First-principles data

amorphous SiO₂ with a surface Si-CH₃ density of 4.1 nm⁻², C atom (bonded to H, C and N; one of 2 alike) of intact adsorbed 1,3-dimethylimidazol-2-ylidene, θ = 0.69 nm⁻² | PBEsol ΔSCF on r2SCAN+rVV10 geometries (remark: its lab check passed, but had no case like this; one small patch, and a learned potential made the glass) | C 1s binding energy (referenced to the vacuum level of the adsorbate-free surface, calibrated to one measured line) 291.38 eV
(0001) face of ruthenium with 25% of its hcp hollows filled by oxygen in a 2×2 superstructure, C atom (bonded to 3 H and Si; one of 3 alike) of intact adsorbed SiHMe3, θ = 0.99 nm⁻² | r2SCAN ΔSCF on r2SCAN+rVV10 geometries (remark: its lab check passed, but had no case like this; at best metastable, as a reacted form is lower) | binding energy of the C 1s photoemission line (zero at the Fermi level, calibrated using one measured line) 284.13 eV
pristine (1̄11) facet of m-HfO₂, C atom (bonded to 3 H and Si; one of 6 alike) of intact adsorbed SiMe3(NHSiMe3), θ = 0.76 nm⁻² | r2SCAN ΔSCF on r2SCAN+rVV10 geometries (remark: its lab check passed, but had no case like this; at best metastable, as a reacted form is lower) | C 1s binding energy (referenced to the vacuum level of the adsorbate-free surface, calibrated to one measured line) 289.87 eV
Mo(110) with half a monolayer of O adsorbed at three-fold hollows in a (2×1) pattern, C atom (bonded to 2 H and 2 C; C-C 1.51 to 1.52 Å) of intact adsorbed BuSH, θ = 0.89 nm⁻² | RPBE ΔSCF on r2SCAN+rVV10 geometries (remark: its lab check passed, but had no case like this; at best metastable, as a reacted form is lower) | binding energy of the C 1s photoemission line (zero at the Fermi level, calibrated using one measured line) 284.75 eV
clean (0001)-oriented α-Al₂O₃ surface, C atom (in C3H9Si; bonded to 3 H and Si; one of 3 alike) of the adsorbed product of the step SiMe3(NMe2) → SiMe3* + NMe2*, θ = 0.73 nm⁻² | PBEsol ΔSCF on r2SCAN+rVV10 geometries (remark: its lab check passed, but had no case like this; the product may have lower forms) | C 1s binding energy (referenced to the vacuum level of the adsorbate-free surface, calibrated to one measured line) 288.24 eV
H-terminated Si(110) (one H per top-layer Si atom), C atom (in C2H5O2; bonded to 3 H and C) of reacted acetic acid (turned into C2H5O2 (with H from the slab, on Si)), θ = 0.80 nm⁻² | HSE06 ΔSCF on r2SCAN+rVV10 geometries (remark: other products may be lower) | C 1s binding energy (referenced to the vacuum level of the adsorbate-free surface, calibrated to one measured line) 289.78 eV
bare Ir(111), C atom (in C4CrO4; bonded to O and Cr; one of 3 alike) of reacted Cr(CO)6 (split into C4CrO4 (on Ir) and 2 × CO (on Ir)), coverage 0.98 per nm² | RPBE ΔSCF on r2SCAN+rVV10 geometries (remark: its lab check passed, but had no case like this; other products may be lower) | binding energy of the C 1s photoemission line (zero at the Fermi level, calibrated using one measured line) 285.16 eV